Simulation summary

1. HfMo<sub>8</sub>Nb<sub>2</sub>(110) surface in C2/m, #12, 9.3 Å thick film: DFT-PBEsol density of states within about 0.2 eV of the Fermi energy 0.985 states/eV per atom
2. Ir<sub>2</sub>PdY<sub>3</sub> in C2/m, #12: HSEsol density of states within about 0.4 eV of the Fermi energy 0.337 states/eV per atom